[r²SCAN molecular dynamics] fluorinated monoclinic HfO2(-111), with 18.3 F per nm², then modified (O replaced by 2 F: 2.3 per nm²), recoil ejection of HfF2 from the surface, kick along the outward normal to the group HfF2 as a whole, which has 5 Hf-F bonds to the surface and whose Hf lies 1.52 Å below the highest atom, 1.31 nm² cell at 0 K, one trajectory after a recoil of 10.04 eV, the departing fragment being the kicked atoms with any ligands that hung on them, less any that have broken away (remark: may be off, as the trajectory didn't conserve energy well): decelerating force on the departing fragment at 20.04 fs = 4.05 eV/Å, decelerating force on the departing fragment at 38.04 fs = 4.88 eV/Å, decelerating force on the departing fragment at 59.04 fs = 4.57 eV/Å, decelerating force on the departing fragment at 89.04 fs = 3.99 eV/Å, decelerating force on the departing fragment at 130.93 fs = 3.27 eV/Å, decelerating force on the departing fragment at 177.77 fs = -3.37 eV/Å
[r²SCAN molecular dynamics] clean Mo(110) surface after addition of 1.2 N/nm², recoil ejection of MoN from the surface, kick along the outward normal to the group MoN as a whole with ligands that it shared with its neighbours, which has 10 Mo-Mo and 3 N-Mo bonds to the surface and whose Mo lies 1.10 Å below the highest atom, 0.84 nm² cell at 0 K, one trajectory after a recoil of 9.319 eV, the departing fragment being the kicked atoms with any ligands that hung on them, less any that have broken away: decelerating force on the departing fragment at 14.29 fs = 6.30 eV/Å, decelerating force on the departing fragment at 28.73 fs = 3.71 eV/Å, decelerating force on the departing fragment at 46.93 fs = -3.14 eV/Å, decelerating force on the departing fragment at 63.65 fs = 3.00 eV/Å, decelerating force on the departing fragment at 83.3 fs = 4.59 eV/Å, decelerating force on the departing fragment at 114.18 fs = -0.54 eV/Å
[r²SCAN molecular dynamics] reconstructed amorphous InGaZnO4 with OH, then OH replaced by Cl at 3.4 per nm², recoil ejection of Zn from the surface, kick along the outward normal to the Zn atom, which has 3 Zn-O and 1 Zn-Cl bonds to the surface and lies 1.79 Å below the highest atom, 1.16 nm² cell at 0 K, one trajectory after a recoil of 14.59 eV, the departing fragment being the kicked atoms with any ligands that hung on them, less any that have broken away (remark: a learned potential made the glass): decelerating force on the departing fragment at 192.41 fs = 1.14 eV/Å